Simulation summary

1. amorphous zirconium aluminum hafnium oxynitride (Zr₀.₄₂Al₀.₃Hf₀.₂₈O₁.₅₈₆N₀.₁₇₆): r²SCAN+rVV10 (remark: a learned potential made the glass) electronic dielectric constant 4.49, static dielectric constant ε_0 20.8